Calculated properties

1. Eu$_{4}$WO$_{7}$ (P2$_{1}$): HSE06 heat of formation -2.72 eV atom⁻¹
2. zinc metagermanate (C2/c): G0W0 from r²SCAN (with r²SCAN's spin-orbit coupling added) calculated direct QP gap (G₀W₀+SOC) 4.82 eV, calculated G₀W₀+SOC gap difference E$_{g}$(direct) − E$_{g}$(fundamental) 0.12 eV
3. Mn$_{3}$Pt (P$\bar{4}$m2): r2SCAN bulk modulus B$_{0}$ 122 GPa; vs experimental value: Mn3Pt (Pm-3m): bulk modulus = 111 GPa
4. AuAl$_{2}$Te$_{4}$ (P$\bar{3}$m1): RPBE (remark: on (0001)) zero-charge potential calculated with the RPBE functional -0.94 V, double-layer capacitance (RPBE) 9.5 μF/cm²
5. GdMnBi$_{2}$ (P4/nmm): r2SCAN heat of formation -0.51 eV atom⁻¹
6. zinc phosphorus trisulfide (C2/c): r²SCAN+rVV10 magnetic moment per atom 0.00 μB/atom
7. Lu$_{2}$SCl$_{4}$ (C2/c): r2SCAN shear modulus of elasticity 7 GPa, Young's modulus 19 GPa
8. half-Heusler ThPtSn: r2SCAN bulk modulus B$_{0}$ 117 GPa
9. ZrGa$_{3}$ (100) (I4/mmm): r2SCAN work function φ 4.12 eV
10. CdZnO2 (Pna21), (100) surface: r2SCAN E$_{surf}$ 0.96 J/m^2
11. NiPd$_{6}$Bi$_{4}$Te$_{4}$ (P3m1): r2SCAN (remark: the magnetic order is undecided) maximum local magnetic moment 0.26 μB, saturation magnetic polarisation J$_{s}$ 0.00 T, modulus of the electron spin polarization P(E$_{F}$) 0.00 %, magnetic energy difference ΔE = E$_{other}$ − E$_{FM}$ (lowest-energy other order) -1 meV per magnetic atom
12. Sc$_{2}$SiTe (10$\bar{1}$4) (R$\bar{3}$m): the study of adsorption in BEEF-vdW (on RPBE's structures) standard deviation of the oxygen adsorption energy over the BEEF-vdW ensemble 0.32 eV
13. Mg$_{5}$Sn$_{3}$P$_{6}$Te$_{2}$ (110) (I$\bar{4}$3m): r²SCAN+rVV10 (remark: may be polar) E$_{surf}$ 0.77 J/m^2
14. La$_{2}$Cu$_{2}$Pb (041) (Cmmm): r2SCAN E$_{surf}$ 0.79 J/m^2
15. AgInZrF$_{8}$ (P$\bar{1}$): HSE06 atomic volume 12.4 Å³ per atom
16. NaAlTe$_{2}$ (Pna2$_{1}$): r²SCAN+rVV10 atomic volume 31.5 Å³ per atom
17. MgScHfN$_{3}$ (C2/m): r2SCAN bulk modulus B$_{0}$ 204 GPa
18. LiHf$_{3}$N$_{4}$ (Pm$\bar{3}$m): r2SCAN bulk modulus B$_{0}$ 256 GPa
19. AgTi$_{3}$Se$_{6}$ (P$\bar{3}$1m): r2SCAN calculated band gap E$_{g}$ 0.00 eV
20. AlVN$_{2}$ (P6$_{3}$/mmc): DD-RSH-CAM calculated DD-RSH-CAM minimum direct gap minus fundamental gap 0.44 eV
21. CuPN2 (I-42d): DD-RSH-CAM with spin-orbit coupling calculated band gap E$_{g}$ 4.12 eV
22. Nb$_{4}$PtZn$_{2}$ (Cmmm), neutral point defect Vac$_{\mathrm{Zn}}$: r2SCAN total magnetic moment difference (cell with one vacancy minus perfect cell) 0.00 μB
23. TbNb$_{4}$S$_{8}$ (P6$_{3}$/mmc): r2SCAN ρ$_{calc}$ 4.84 g cm⁻³, formation energy ΔE$_{cp}$ relative to the most competing phases -27 meV atom⁻¹, electronic density of states at the Fermi level N(E$_{F}$) 0.30 per eV per atom
24. BaTiP2 (R-3m): HSE06 calculated band gap E$_{g}$ 0.00 eV